DFT results

We ran GGA-PBEsol on Mn2Ni3Cu (P4/mmm) and found that its atomic volume is 10.9 Å3/atom.

When wolframite-type NiMoO4 (-1% biaxial strain parallel to (001)) is calculated with r²SCAN (remark: not the ground state), the atomic volume is 10.4 Å3/atom.

We ran MACE-MPA-0+D3(BJ) (machine-learned potential) on La2Zr2O5Te2 (No. 139) (pressurized to 12 GPa) and found that its atomic volume is 18.4 Å3/atom.

When ZnY2 (No. 123) is calculated with GGA-PBEsol, the atomic volume is 24.9 Å3/atom.

When Na2K2SSe (P4mm) is calculated with GGA-PBEsol, the atomic volume is 28.5 Å3/atom.

We ran PET-OMat-S (machine-learned potential) on ordered Mg0.6Cd0.4O (No. 166) and found that its atomic volume is 11.2 Å3/atom.

We ran PET-OMat-S (machine-learned potential) on CaMgAgEu (No. 216) (remark: not the ground state) and found that its atomic volume is 28.8 Å3/atom.

We ran HSE06+D3(BJ) on RaIn2Br6 (No. 146) and found that its atomic volume is 37.7 Å3/atom.